DFT results

1. interstitial Cl in amorphous In-Ga-Zn-O with an In:Ga:Zn atomic ratio of 1:3:6, at a site where it rests at charge -1 as a chloride ion, with Cl bonded to Zn at 2.53 Å, Ga at 2.58 Å, Zn at 2.71 Å, Zn at 2.77 Å, In at 2.84 Å, Fermi level at the conduction band minimum, against ½Cl2: r²SCAN (remark: a learned potential made the glass; not checked against measurements; one site in one model) formation energy (charge -1) -0.90 eV
2. O-site F dopant in amorphous InGaZnO (In/Ga/Zn = 2/1/1), in place of an O atom that was bonded to Zn at 1.91 and 1.95 Å and In at 2.18 and 2.28 Å, Fermi level at the bottom of the conduction band, with 1/2 F₂ and 1/2 O₂ as references: HSE06 (relaxed in HSE06) (remark: a learned potential made the glass; not checked against measurements; one site in one model; includes a lasting rearrangement of the glass) formation energy (charge -1) 1.25 eV
3. CH₃C(CH)CH adsorbate on the Al/Ni-terminated NiAl(110) facet: RPBE//rev-vdW-DF2 (remark: the same calculation in rev-vdW-DF2 missed its lab check) formation energy (against CH4(g) and H2(g)) 5.57 eV
4. CH₃C(CH)CH₃/W(110) adsorption system: optB88-vdW//rev-vdW-DF2 (remark: the same calculation in rev-vdW-DF2 missed its lab check) formation energy (against CH4(g) and H2(g)) 1.92 eV
5. interstitial hydrogen near the interface between amorphous HfO₂ and the underlying amorphous InGaZn₄O₇, d = 2.7 Å into a-HfO₂ from interface 1, configuration 1 O at q = +1 and 1 Ga + 1 Zn at q = -1, EF − EV(a-InGaZn₄O₇) = 0, H₂-molecule chemical potential: HISS (remark: one site in one model; its depth differs with its charge; not checked against measurements) formation energy (charge -1) 4.27 eV
6. CH3NCH adsorbed on N/Ti-terminated TiN(100): optB88-vdW//rev-vdW-DF2 (remark: the same calculation in rev-vdW-DF2 missed its lab check) formation energy (against CH4(g), NH3(g) and H2(g)) 2.33 eV
7. Si(CH₃)₃/Ir(111) adsorption system: RPBE//rev-vdW-DF2 (remark: the same calculation in rev-vdW-DF2 missed its lab check) formation energy (against CH4(g), SiH4(g) and H2(g)) 0.61 eV
8. Al(C2H5)F adsorbed on Al-terminated Al3Ta(110): r²SCAN+rVV10//rev-vdW-DF2 (remark: the same calculation in rev-vdW-DF2 missed its lab check) formation energy (against Al(s), CH4(g), HF(g) and H2(g)) -1.01 eV
9. acac adsorbed on Al/Sc-terminated Al3Sc(111), acac: acetylacetonate: optB88-vdW//rev-vdW-DF2 (remark: the same calculation in rev-vdW-DF2 missed its lab check) formation energy (against CH4(g), H2O(g) and H2(g)) 2.64 eV
10. substitutional In on an Al site near the amorphous Al₂O₃/amorphous InGaZnO₄ interface, 5.1 Å into the amorphous Al2O3 from interface 1, at a site bonded to 5 O, Fermi level at the VBM of amorphous InGaZnO4, against tetragonal In and fcc Al: HISS (remark: one site in one model; a hybrid's energy for a metal is a doubtful reference; not checked against measurements) formation energy (charge 0) 5.03 eV
11. near-interface oxygen vacancy at SiO₂/4H-SiC(11̄00), 3.2 Å into the amorphous SiO2 from interface 2, at a site bonded to 2 Si, Fermi level at the VBM of 4H-SiC, against O2 molecules: HSE (remark: one site in one model; not checked against measurements) formation energy (charge +1) 6.70 eV, formation energy (charge 0) 6.23 eV
12. AlH(N(CH₃)₂) on the Al/Co-terminated CoAl(110) surface: RPBE//rev-vdW-DF2 (remark: the same calculation in rev-vdW-DF2 missed its lab check) formation energy (against Al(s), CH4(g), NH3(g) and H2(g)) 0.33 eV
13. interstitial chlorine in amorphous gallium zinc oxide (Ga:Zn = 5:1), at a site where it rests at charge -1 as a chloride ion, with Cl bonded to Ga at 2.26 Å, Fermi level at the conduction band minimum, against ½Cl2: HSE (remark: a learned potential made the glass; not checked against measurements; one site in one model; includes a lasting rearrangement of the glass) formation energy (charge -1) -1.60 eV
14. near-interface oxygen vacancy at Al₂O₃/4H-SiC(0001), 3.1 Å into the amorphous Al2O3 from interface 2, the C face, (000-1), of 4H-SiC against Al2O3, at a site bonded to 3 Al, Fermi level at the VBM of 4H-SiC, against O2 molecules: r²SCAN (remark: one site in one model; a lower structure may be missing; not checked against measurements) formation energy (charge +2) 4.04 eV
15. O-site F dopant in low-density a-InGaZnO₄ (5.53 g/cc), EF = E_CBM, chemical potentials from ½F₂ and ½O₂, O site with bonds of 1.82 Å to Zn, 1.90 Å to Ga, and 2.21 and 2.49 Å to In before substitution: HSE06 (relaxed in HSE06) (remark: a learned potential made the glass; not checked against measurements; one site in one model) formation energy (charge +1) 0.02 eV
16. CN/θ-CuAl₂(001) (Al-terminated): rev-vdW-DF2 (remark: this method missed its lab check; the surface itself rearranges) formation energy (against CH4(g), NH3(g) and H2(g)) 2.12 eV
17. atomic hydrogen adsorbed on rhodium (111) with CH₃C preadsorbed at 4.0 per nm², surface cell area 1.01 nm²: RPBE//rev-vdW-DF2 (remark: the same calculation in rev-vdW-DF2 missed its lab check on clean surfaces) formation energy (against H2(g)) -0.36 eV, change in adsorption energy from the clean surface (positive if weaker) 0.01 eV
18. O-site Cl dopant in amorphous InGaZnO (In/Ga/Zn = 4/1/1), mean over sites, EF = Ec, versus ½Cl₂ and ½O₂: r²SCAN (remark: a learned potential made the glass; not checked against measurements; some sites trap no further electrons) formation energy (charge +1) 1.47 eV
19. an O vacancy in amorphous In-Ga-Zn oxide (In:Ga:Zn = 1:1:4), mean over sites, Fermi level at the conduction band minimum, against ½O2: r²SCAN (remark: a learned potential made the glass; not checked against measurements; some of its traps are shallow in r2SCAN, and may ionise in a larger cell) formation energy (charge 0) 3.68 eV
20. an O vacancy near the interface of amorphous Al2O3 on amorphous InGa3Zn2O8, 4.9 Å into the amorphous InGa3Zn2O8 from interface 1, at a site bonded to 1 Ga + 1 In + 1 Zn, Fermi level at the VBM of amorphous InGa3Zn2O8, against O2 molecules: HISS (remark: one site in one model; not checked against measurements) formation energy (charge +1) 0.50 eV, formation energy (charge 0) 3.81 eV
21. interstitial O in amorphous In-Ga-Zn-O with an In:Ga:Zn atomic ratio of 2:1:3, at a site where it rests at charge 0 as a peroxide ion, with O bonded to Ga at 1.91 Å, In at 2.38 Å, and O bonded to Zn at 2.01 Å, Zn at 2.02 Å, Zn at 2.15 Å, Fermi level at the conduction band minimum, against ½O2: r²SCAN (remark: a learned potential made the glass; not checked against measurements, and a related check on crystals missed; a single hole may be bound too weakly; one site in one model; includes a lasting rearrangement of the glass) formation energy (charge -1) 0.25 eV
22. interstitial Cl in amorphous In-Ga-Zn-O with an In:Ga:Zn atomic ratio of 1:4:1, at a site where it is a chloride anion at net charge -1, Cl bound to neighboring Ga at 2.30 Å and In at 2.55 Å, electron chemical potential at the CBM, μ_Cl = ½μ(Cl₂): DD-PBE0 (remark: a learned potential made the glass; not checked against measurements; one site in one model; includes a lasting rearrangement of the glass) formation energy (charge -1) -1.33 eV
23. missing O atom near the SiO₂-on-Si₃N₄ interface, distance to interface 1 = 0.4 Å, in a-SiO₂, Si coordination number 2, EF − E_VBM(a-Si₃N₄) = 0, μ from the O₂ molecule: HSE (remark: one site in one model; not converged with the cell's size; not checked against measurements) formation energy (charge +2) 5.51 eV
24. Hf(N(CH3)2)2(NH3) adsorbed on Hf/N-terminated HfN(100): rev-vdW-DF2 (remark: this method missed its lab check; the program warned about an electronic state) formation energy (against Hf(s), CH4(g), NH3(g) and H2(g)) 0.28 eV
25. CH₂CHC(O)CHCCHC/Ni(111) adsorption system: optB88-vdW//rev-vdW-DF2 (remark: the same calculation in rev-vdW-DF2 missed its lab check) formation energy (against CH4(g), H2O(g) and H2(g)) 7.84 eV
26. SiH₃SiHSiH₃ on Ni-terminated δ-Ni₂Si(100), axes b < a < c: RPBE//rev-vdW-DF2 (remark: the same calculation in rev-vdW-DF2 missed its lab check; a bond is so stretched that an adsorbate may be little more than its pieces; some starts fell apart, so it may be short-lived) formation energy (against SiH4(g) and H2(g)) -2.50 eV
27. Mo(CH2CHCHCH2)(CH2CHCCH2) adsorbed on Mo(110): optB88-vdW//rev-vdW-DF2 (remark: the same calculation in rev-vdW-DF2 missed its lab check) formation energy (against Mo(s), CH4(g) and H2(g)) 5.52 eV
28. RuCl adsorbed on Ru/Si-terminated CsCl-type RuSi(110): rev-vdW-DF2 (remark: this method missed its lab check) formation energy (against Ru(s), HCl(g) and H2(g)) 0.28 eV
29. N on O's site in amorphous In-Zn oxide (In:Zn = 1:5), at an O site originally bonded to Zn at 1.96 Å, Zn at 1.99 Å, Zn at 2.01 Å, Zn at 2.09 Å, Fermi level at the conduction band minimum, against ½N2 and ½O2: r²SCAN (remark: a learned potential made the glass; not checked against measurements, and a related check on crystals missed; a single hole may be bound too weakly; one site in one model) formation energy (charge 0) 4.37 eV
30. TiHF₃ on Al-terminated Al₃Ti(110): rev-vdW-DF2 (remark: this method missed its lab check) formation energy (against Ti(s), HF(g) and H2(g)) -6.36 eV
31. interstitial F in amorphous In-Ga oxide (In:Ga = 1:2), at a site where it rests at charge -1 as a fluoride ion, with F bonded to Ga at 1.99 Å, In at 2.17 Å, In at 2.26 Å, Fermi level at the conduction band minimum, against ½F2: HSE06 (relaxed in HSE06) (remark: a learned potential made the glass; not checked against measurements; one site in one model) formation energy (charge -1) -3.01 eV
32. O vacancy in the vicinity of the a-Al₂O₃/a-ZrO₂ interface, 4.1 Å into the amorphous ZrO₂ from interface 2, site bonded to 3 Zr, EF at the VBM of amorphous ZrO₂, vs. O₂ molecules: HISS (remark: one site in one model; not converged with the cell's size; not checked against measurements) formation energy (charge +1) 1.27 eV, formation energy (charge 0) 6.24 eV